DFT results

Substitutional vanadium on the Zr site in baddeleyite (ZrO2) (charge 0, spin 1/2, about C1 symmetry, nucleus: Zr with 7 O at 2.07 to 2.28 Å, 3.31 Å from the atom with the most spin) was studied in DD-PBE0 on HSE06 geometries, where its Voronoi spin population of the atom equals 0.003 electrons.
Within PBEsol on HSE06 geometries, the Ta_{Hf}-Si_{Hf} complex in monoclinic HfO2 in P21/c, monoclinic (charge 0, spin 1/2, about C1 symmetry, nucleus: Ta with 7 O at 1.97 to 2.24 Å, part of the defect, 4.0 Å from the atom with the most spin) is found to have a Voronoi spin population of the atom of 0.023 electrons.
Within r2SCAN on HSE06 geometries, Sn on Si's site next to Te on Si's site in diamond cubic Si in Fd-3m (charge +1, spin 1/2, about C3v symmetry, nucleus: Si with 4 Si at 2.35 to 2.36 Å, 4.49 Å from the atom with the most spin, mean of 3 alike) (remark: probably depends on the cell's size) is found to have a Voronoi spin population of the atom of 0.002 electrons.
Within r2SCAN on HSE06 geometries, the Au_{Si} defect in 4H-SiC (4H polytype, charge -1, spin 1, on the hexagonal site of Si, about Cs symmetry, nucleus: Si with 4 C at 1.81 to 1.90 Å, 3.06 Å from the atom with the most spin, mean of 3 alike) (remark: the ground state is unsure) is found to have a Voronoi spin population of the atom of 0.009 electrons.
Within HSE06 hybrid DFT, the O_{i}-W_{Hf} complex in ordered Hf0.5Zr0.5O2 in Pc, monoclinic (polar orthorhombic phase, Hf and Zr in alternate (001) planes, charge -2, spin 1, about C1 symmetry, nucleus: Hf with 7 O at 2.05 to 2.24 Å, 3.5 Å from the atom with the most spin) is found to have a Voronoi spin population of the atom of 0.005 electrons, a site-projected net spin of s character (PAW sphere) of 0.001 electrons and a d-orbital spin population in the atom's PAW sphere of 0.003 electrons.
Within PBEsol on HSE06 geometries, the Cu_{Y} defect in cubic Y2O3 (charge +2, spin 1, on the Y site with 6 O at a mean 2.28 Å, about C1 symmetry, nucleus: Y with 6 O at 2.18 to 2.36 Å, 2.27 Å from the atom with the most spin) (remark: a lower, rearranged state exists) is found to have a Voronoi spin population of the atom of -0.012 electrons.
Within PBEsol on HSE06 geometries, the Nb_{C} defect in C in Fd-3m, cubic (charge 0, spin 1/2, about D2d symmetry, nucleus: Nb with 12 C at 1.89 to 2.59 Å, part of the defect and with the most spin) is found to have a Voronoi spin population of the atom of 0.619 electrons.
Within PBEsol on HSE06 geometries, the V_{Al}-Hf_{Al} complex in wurtzite AlN (charge +1, spin 3/2, about Cs symmetry, nucleus: Hf with 4 N at 1.96 to 2.07 Å, part of the defect, 4.47 Å from the atom with the most spin) (remark: the ground state is unsure) is found to have a Voronoi spin population of the atom of 0.002 electrons.
The F_{O}-F_{O} complex in hafnon (HfSiO4) (charge +1, spin 1/2, about C2 symmetry, nucleus: Hf with 8 O at 2.11 to 2.27 Å, 3.66 Å from the atom with the most spin, mean of 2 alike) was studied in PBEsol on HSE06 geometries (remark: this charge is never the stable one), where its Voronoi spin population of the atom equals 0.007 electrons.
Within DD-PBE0 on HSE06 geometries, Ag on Sn's site in rutile SnO2 in P42/mnm (charge 0, spin 1/2, about C2h symmetry, nucleus: Sn with 6 O at 2.06 to 2.07 Å, 5.73 Å from the atom with the most spin, mean of 4 alike) is found to have a Voronoi spin population of the atom of 0.000 electrons.
Within PBEsol on HSE06 geometries, Si on Ga's site next to a vacancy of Ga in zinc-blende GaP in F-43m (charge -1, spin 1/2, about C1 symmetry, nucleus: Si with 4 P at 2.22 to 2.30 Å, part of the defect, 4.54 Å from the atom with the most spin) is found to have a Voronoi spin population of the atom of 0.001 electrons.
The V_{Ge}-Ga_{Ge} complex in diamond-cubic Ge (at the measured lattice, charge -2, spin 1/2, about Cs symmetry, nucleus: Ge with 4 Ge at 2.45 Å, 4.29 Å from the atom with the most spin, mean of 2 alike) was studied in DD-PBE0 on HSE06 geometries (remark: probably depends on the cell's size; sensitive to the k-mesh), where its Voronoi spin population of the atom equals 0.017 electrons.